Simulation summary

- Hf3S4SeTe in P3m1, #156: PET-MAD-S 1.6 (machine-learned potential) (remark: doubtful: it includes the strain energy of another functional's geometry) formation energy per atom -1.6 eV atom⁻¹
- Pt2FeCo in Imm2, #44: DFT (r2SCAN) magnetic moment per atom 1.5 Bohr magnetons per atom
- NbSi in F-43m, #216: rSCAN calculated Eg 0.0 eV
- TaTiW2Co8 in P3m1: vdW-DF-cx electronic density of states near the Fermi level (within about 0.4 eV) 1.483 states/eV per atom
- NaMg2AlSeS3 in Cm, -2% biaxial strain in the (010) plane: hybrid DFT (HSE06) volume per atom 23 Å^3/atom
- SrMnP in P4/nmm, #129, P = 1.5 GPa: DFT-PBEsol magnetic moment per atom 0.5 Bohr magnetons per atom
- Cd4SSeTe2 in C2/m, #12: PET-OMat-S (machine-learned potential) (remark: without LO-TO splitting) highest Γ-point phonon frequency 170 cm⁻¹
- BaYb2NiO5 in Immm, #71, +0.75% [001] uniaxial strain: HLE17 (remark: 4f moments left out) magnetic moment per atom 0.2 Bohr magnetons per atom
- Ir8Ge in I4/mmm, #139, +3% isotropic strain within the (110) plane: GFN1-xTB (tight binding) strain energy 14.27 meV/atom, half-trace of the in-plane stress tensor (compression negative) 5.116 GPa
- V2Ir3Zn in P4/mmm, #123: DFT (LDA) electronic density of states near the Fermi level (within about 0.4 eV) 0.857 states/eV per atom
- Li2MnSnSe4 in I-4, +3% biaxial strain in the (110) plane, other dimensions held: hybrid DFT (HSE06) magnetic moment per atom 0.0 Bohr magnetons per atom
- In2Al2NAs3 in Amm2: DFT (r2SCAN) (remark: doubtful: the average over energy may be far from the value at the Fermi level itself, and can even change the other way) electronic density of states near the Fermi level (within about 0.2 eV) 0.097 states/eV per atom